crystal & system & method & remark & result \\
\hline
an adlayer of Cp on Si-terminated tetragonal MoSi2(112) & 1.65 nm² cell & RPBE//rev-vdW-DF2 & not checked against measurements & mean formation energy per adsorbate (0.6 per nm², against CH4(g) and H2(g)) 6.48 eV; mean formation energy per adsorbate (1.2 per nm², against CH4(g) and H2(g)) 6.51 eV; mean formation energy per adsorbate (1.8 per nm², against CH4(g) and H2(g)) 6.57 eV; mean formation energy per adsorbate (2.4 per nm², against CH4(g) and H2(g)) 6.58 eV; mean formation energy per adsorbate (3.0 per nm², against CH4(g) and H2(g)) 6.51 eV; mean formation energy per adsorbate (3.6 per nm², against CH4(g) and H2(g)) 6.62 eV \\
adsorbed layer of titanium atoms on the Si termination of C49-TiSi$_{2}$(021) (lattice constants a < c < b) & 1.36 nm² of surface per periodic cell & rev-vdW-DF2 & not checked against measurements; lies above a mixture of thinner and denser layers in rev-vdW-DF2; the program warned about an electronic state & mean formation energy per adsorbate (11.1 per nm², against Ti(s)) -0.05 eV; mean formation energy per adsorbate (12.5 per nm², against Ti(s)) -0.04 eV; mean formation energy per adsorbate (14.7 per nm², against Ti(s)) -0.07 eV \\
(CH$_{3}$)$_{3}$CN adlayer on the Mo(111) surface & 1.2 nm² of surface per periodic cell & rev-vdW-DF2 & not checked against measurements & mean formation energy per adsorbate (0.8 per nm², against CH4(g), NH3(g) and H2(g)) 1.40 eV; mean formation energy per adsorbate (1.7 per nm², against CH4(g), NH3(g) and H2(g)) 1.47 eV; mean formation energy per adsorbate (2.5 per nm², against CH4(g), NH3(g) and H2(g)) 1.47 eV; mean formation energy per adsorbate (3.3 per nm², against CH4(g), NH3(g) and H2(g)) 1.55 eV; mean formation energy per adsorbate (4.2 per nm², against CH4(g), NH3(g) and H2(g)) 1.94 eV \\
acetylacetonate adsorbates on ruthenium (10$\bar{1}$5) & 1.35 nm² cell, acac: acetylacetonate & r2SCAN+rVV10//rev-vdW-DF2 & not checked against measurements; lies above a mixture of thinner and denser layers in rev-vdW-DF2 & mean formation energy per adsorbate (3.7 per nm², against CH4(g), H2O(g) and H2(g)) 4.38 eV \\